DFT results

According to optB88-vdW on rev-vdW-DF2 geometries, an ordered monolayer of the thiol C12H26S (R-SH → RS* + ½ H2, R = dodecyl) on bare Cu(111) surface (1-molecule cell, 3.64 molecules/nm²) (remark: not checked against measurements; noisy by about 0.05 eV) has a work function of the uncoated surface of 5.08 eV.